crystal & space group & system & method & remark & result \\
\hline
near-interfacial O_i defect in a SiO2/Si3N4 stack & - & 1.9 Å into the amorphous SiO2 from interface 1, bonded to 2 Si at charge +2, bonded to 2 Si at charge -2, Fermi level at the VBM of amorphous Si3N4, against O2 molecules & HISS & one site in one model; not checked against measurements & E_f (q = -1) 2.92 eV \\
the reaction HCOOH* → CHOH* + O* on Mo(110) precovered with 5.3 Cl per nm² & - & 1.12 nm² cell & rev-vdW-DF2 & this method missed its lab check on clean surfaces' barriers; the barrier may be too high, as the path starts above the reactants' lowest state; the layer rearranges into a higher form than its reference, and a lower one may exist & reverse activation barrier from the separately adsorbed products 1.33 eV; change in apparent activation energy relative to the clean surface, both measured from the gas phase 0.64 eV \\
wurtzite ZnO with Mg on 50% of the cation sites, with the dopants filling whole columns along c & - & stress-free, Zn24Mg24O48 cell & r²SCAN+rVV10 & - & volume per cation 23.44 Å³; unit-cell c/a ratio 1.581; ū (cell-averaged internal parameter) 0.3853 \\
D022 Al3Nb & I4/mmm & D022 structure & r²SCAN with spin–orbit coupling & not checked against measurements & SF, summed over both spins 3.72 Å⁻²; average Fermi velocity 3.88 ×10⁵ m/s; N(EF) 0.141 states/(eV atom) \\
gas-phase dissociative electron attachment e⁻ + GaCl(NEt2) → GaCl + NEt2⁻ & - & - & PBE0-D3(BJ)//ωB97X-D3(BJ) & not checked against measurements & reaction threshold energy from thermochemistry at 0 K 0.22 eV \\
conversion of adsorbed CH3CHC(O)CHCHCHCH and adsorbed oxygen into adsorbed CH2CHC(O)CHCHCHCH and adsorbed OH on Ni(111) & - & - & harmonic transition-state theory on r²SCAN+rVV10//rev-vdW-DF2 & the same calculation in rev-vdW-DF2 missed its lab check on barriers; close to its periodic image, so may depend on the cell's size & log10 of the forward rate constant in site⁻¹ s⁻¹ at 200 °C and unit coverages 1.9; log10 of the forward rate constant in site⁻¹ s⁻¹ at 300 °C and unit coverages 3.8; log10 of the forward rate constant in site⁻¹ s⁻¹ at 400 °C and unit coverages 5.2; log10 kb (s⁻¹ per site, unit coverages) at 300 °C 1.7 \\
diamond cubic silicon & - & substitutional zinc atom neighboring a substitutional germanium atom, charge 0, spin 1, about Cs symmetry, nucleus: Ge with 3 Si at 2.37 to 2.40 Å and 1 Zn at 2.50 Å, part of the defect and with the most spin & DD-PBE0 on HSE06 geometries & the ground state is unsure; the isotropic part lacks core polarization & ⁷³Ge Fermi contact hyperfine interaction -14.5 MHz; ⁷³Ge axial hyperfine parameter b (defined by A∥ = a + 2b) -6.22 MHz \\
monoclinic HfO2 & P21/c & Re on Hf's site, net spin 1 μB at charge +2 and 2 μB at charge +1 & HISS & such values missed their lab check & Franck–Condon shift dFC in charge state +2, from the geometry of charge state +1 1.03 eV; Huang–Rhys factor in charge state +2, starting from the geometry of charge state +1 22; effective vibrational quantum ħΩ at charge +2 along the generalized coordinate Q between charge states +2 and +1 40 meV; Franck–Condon shift dFC in charge state +1, from the geometry of charge state +2 1.10 eV; Huang–Rhys factor in charge state +1, starting from the geometry of charge state +2 24; effective vibrational quantum ħΩ at charge +1 along the generalized coordinate Q between charge states +2 and +1 39 meV \\
I-covered Pt(111) at a coverage of 3.7 I atoms/nm², starting from the clean surface & - & reaction HI(g) → I(surface) + 1/2 H2(g), cell area 0.80 nm² & RPBE//r²SCAN+rVV10 & r2SCAN+rVV10 missed its lab check; r2SCAN+rVV10's magnetism here may be an artefact & ΔEr averaged over coverage from 0 to this value -1.01 eV \\
orthorhombic antipolar Hf0.5Zr0.5O2 (space group No. 61, Pbca) containing lanthanum on 6.25% of its cation sites and charge-balancing oxygen vacancies on 1.56% of its O sites & - & zero stress, one Hf15Zr15La2O63 special quasirandom structure (SQS) & HSE06 on r²SCAN+rVV10 geometries & not checked against measurements & calculated E_gap (counting any defect levels) 5.13 eV \\
β-Si3N4(10-10) with 6.0 × 10¹⁴ Cl atoms/cm² adsorbed on the previously clean surface & - & reaction 1/2 Cl2(g) → Cl(surface), cell area 1.32 nm² & RPBE//r²SCAN+rVV10 & not checked against measurements; a rebuilt layer, which a real surface needn't reach & ΔEr averaged over coverage from 0 to this value -1.83 eV; coverage-averaged reaction energy, 4.5 nm⁻² → this coverage -0.56 eV \\
α-cristobalite SiO2(101) surface with 4.9 single silanol groups per nm² & - & Si atom (in a molecule with no bond to the surface; bonded to N and 3 C; one of 2 alike) of intact adsorbed SiMe3(NHSiMe3), surface concentration Γ = 0.61 nm⁻² & r²SCAN ΔSCF on r²SCAN+rVV10 geometries & its lab check passed, but had no case like this & Si 2p3/2 core-electron binding energy (CEBE) from the adsorbate-free substrate's vacuum level on a scale anchored to one measured line 105.99 eV; Si 2p3/2 core-level shift with respect to the substrate line -2.66 eV; Si 2p3/2 XPS shift due to initial-state effects, measured from the substrate's own peak -2.19 eV; Si 2p3/2 XPS shift due to final-state effects, measured from the substrate's own peak -0.47 eV \\
clean 2-layer Ge/Si(001)-2×1 & - & neutral P atom on Si's site, surface supercell of 2.36 nm² & r²SCAN+rVV10 & this method missed its lab check; may include the trapping of the dopant's carrier & E_seg, 9th → 3rd layer, between dimer rows (negative if favorable) -0.09 eV; ΔE(9→3) under a dimer row, negative when favorable -0.56 eV; ΔE(9→4) between dimer rows, negative when favorable -0.15 eV; segregation energy to the 4th atomic layer from the 9th, under a dimer row (negative = energetically favored) -0.41 eV; segregation energy from the ninth to the sixth atomic layer, negative if favourable -0.15 eV \\
titanium–indium neutral-atom pair in isolation & - & lowest electronic state found, classical scattering, repulsive part of the potential, vs. center-of-mass energy & scalar-relativistic MP2 & not checked against measurements & cross section for momentum transfer at an energy of 100 eV 4.46 Å²; cross section for momentum transfer at an energy of 300 eV 2.66 Å²; cross section for momentum transfer at an energy of 1000 eV 1.41 Å²; cross section for momentum transfer at an energy of 3000 eV 0.727 Å² \\
intermediate in the aqueous cleavage of the Si-O bond of Si(OH)3-OSi(OH)3 (a cluster model of SiO2) by acid hydrolysis with H3O⁺ & - & 3 further explicit waters, etchant at 1 mol/L, associative path; at this point: adduct & ωB97M-V/SMD//B3LYP-D4 & - & Si-O Wiberg bond order (bond to the leaving group) 0.39; charge of the central Si in Knizia's intrinsic atomic orbital scheme 1.90 e; intrinsic atomic orbital (IAO) charge of the departing oxygen -0.85 e \\
Ru(0001)-(2×2) with 0.25 ML of O in hcp sites & - & C atom (bonded to 2 H, C and S) of intact adsorbed HexSH, surface concentration Γ = 0.99 nm⁻² & RPBE ΔSCF on r²SCAN+rVV10 geometries & its lab check passed, but had no case like this & C 1s BE (vs. EF, one-point calibration to experiment) 284.87 eV \\